Compound  Symmetry  Functional  Remark  Highest-frequency Γ mode without LO–TO splitting [cm⁻¹]
InCuNi2  Fm-3m, No. 225  PBEsol  without LO-TO splitting  236
CsLiZnTe2  I-4m2  PET-OMAD-S (machine-learned potential)  without LO-TO splitting  333
Ir3MoNb4  I4/mmm, No. 139  PBEsol  without LO-TO splitting  244
SnZnBr6  R-3, No. 148  BLYP  without LO-TO splitting  167